Calculated properties

Within rigid-ion Morse (force field), Ca4 O5 Zn1 (I4/mmm, tetragonal) (-0.8% uniaxial strain along [001]) is found to have an elastic strain energy of 0.695 meV atom⁻¹ and a uniaxial normal stress (compression negative) of -2.172 GPa.

Within Tersoff (force field), germanium (Ia-3, cubic) (-2% biaxial strain in the (111) plane) is found to have an elastic strain energy of 7.201 meV atom⁻¹ and an average in-plane stress (σxx + σyy)/2 (tensile > 0) of -2.773 GPa.

Within MACE-MPA-0 (machine-learned potential), Hf2 N4 Nb1 Zr1 (Cmmm, orthorhombic) (+2.4% uniaxial strain along [010]) is found to have an elastic strain energy of 8.362 meV atom⁻¹ and a uniaxial normal stress (compression negative) of 9.271 GPa.

Co5 Ni1 (P2/m, monoclinic) (-1.5% biaxial strain in the (001) plane) was studied in CHGNet 0.3.0 (machine-learned potential), where its elastic strain energy equals 4.389 meV atom⁻¹ and its average in-plane stress (σxx + σyy)/2 (tensile > 0) equals -4.536 GPa.

Within CHGNet 0.3.0 (machine-learned potential), SnGeO4 (Cmmm) (-1% biaxial strain in the (001) plane) is found to have an elastic strain energy of 1.906 meV atom⁻¹ and an average in-plane stress (σxx + σyy)/2 (tensile > 0) of -2.782 GPa.

Within SevenNet-l3i5+D3(BJ) (machine-learned potential), wurtzite ZnO (P63mc) (+3.6% shear strain between [0001] and [11-20]) is found to have an elastic strain energy of 1.693 meV atom⁻¹ and a shear stress component of 1.241 GPa.

Within MACE-MPA-0 (machine-learned potential), Fe2 Ti1 V1 (P4/mmm, tetragonal) (+2% biaxial strain in the (001) plane) is found to have an elastic strain energy of 7.860 meV atom⁻¹ and an average in-plane stress (σxx + σyy)/2 (tensile > 0) of 5.095 GPa.

Within rigid-ion Morse (force field), magnesium metasilicate (R32, rhombohedral) (-1.2% uniaxial strain along [1-100]) is found to have an elastic strain energy of 1.014 meV atom⁻¹ and a uniaxial normal stress (compression negative) of -3.002 GPa.